| Compound | Symmetry | Case | Theory | Remark | Heat of formation [eV atom⁻¹] |
|---|---|---|---|---|---|
| La3LuBiSb3 | Amm2 | - | PBEsol | - | -1.12 |
| yttrium manganese aluminum germanide (Y2MnAl4Ge2) | I4/mmm, No. 139 | - | r²SCAN | doubtful: it includes the strain energy of another functional's geometry | -0.55 |
| AgIn intermetallic | Pm-3m, No. 221 | - | SCAN | doubtful: it includes the strain energy of another functional's geometry | 0.06 |
| Ir3Cd7 intermetallic | Im-3m, No. 229 | - | SevenNet-0 (machine-learned potential) | - | 0.10 |
| HfZrAg | P4/nmm | - | HSE06 | doubtful: it includes the strain energy of another functional's geometry | -0.11 |
| Ba2ZnSbBi | Cmc21 | - | WC | doubtful: it includes the strain energy of another functional's geometry | -0.83 |
| TaCo intermetallic | Cmcm, No. 63 | - | HSE06 | - | 0.02 |
| Hf7ZrC2N2 | Pmm2, No. 25 | - | HSE06 | doubtful: it includes the strain energy of another functional's geometry | -1.05 |
| Cd4STe3 | P3m1, No. 156 | - | WC | doubtful: it includes the strain energy of another functional's geometry | -0.41 |
| YAgO2 | P63/mmc | - | LDA | - | -2.59 |
| thallium telluride (TlTe2) | C2/m, No. 12 | - | HSE06 | doubtful: it includes the strain energy of another functional's geometry | -0.07 |
| gold gallium tin selenide (AuGaSnSe4) | I-4, No. 82 | - | HSE06 | - | -0.42 |
| ZrNb2Mn intermetallic | P4/mmm, No. 123 | - | PBEsol | - | 0.02 |
| Ag2TeCl6 | R-3, No. 148 | ordering with R-3 symmetry, 33% of pairs unlike | rev-vdW-DF2 | - | -0.63 |
| Ru3CoNi4 | P4/mmm | - | PET-OMat-S (machine-learned potential) | - | 0.15 |
| InGaAl2Sb4 | P222 | - | OFR2 | - | 0.03 |
| MoAs | Cmcm | - | r2SCAN+SOC | - | -0.17 |
| Sn2As2Se5 | P-3m1, No. 164 | ordering with P-3m1 symmetry, 0% of pairs unlike | rev-vdW-DF2 | - | -0.22 |
| C20H8S2 | P21/c | - | r2SCAN+D3(BJ)-ATM | - | 0.00 |
| Ga3BP4 | I-42m, No. 121 | I-42m ordering | PET-OMAD-S (machine-learned potential) | - | -0.32 |
| Cu3Fe7Ni2Pd2 | P4mm | - | PBEsol | - | 0.07 |
| SnSbTe3 | R-3, No. 148 | - | r2SCAN+D3(BJ) | doubtful: it includes the strain energy of another functional's geometry | -0.11 |
| indium aluminum telluride (InAlTe2) | Cm, No. 8 | - | optB86b-vdW | doubtful: it includes the strain energy of another functional's geometry | -0.35 |
| C18H16O2 | P21/c | - | LDA | doubtful: it includes the strain energy of another functional's geometry | -0.18 |
| Ba3ScPt4 | P4/mmm | - | PBEsol | - | -0.72 |
| Au2GaAsSe4 | I-4, No. 82 | - | HSE06 | - | -0.11 |
| Sc3Ru2Ga intermetallic | P4/mmm, No. 123 | - | HSE06 | - | -0.80 |
| LaRhGa4Si2 | P4/mmm | - | PET-MAD-S 1.6 (machine-learned potential) | - | -0.58 |
| Ru6Pt6CuNi3 intermetallic | Fmm2, No. 42 | - | PBEsol | - | 0.09 |
| Sr4Al2Ge2AsP | Pm, No. 6 | - | r²SCAN | - | -0.86 |
| SrTeSe2 | P4mm, No. 99 | - | LDA | - | -0.99 |
| PdTa2O6 | Cmmm | - | r²SCAN | - | -2.37 |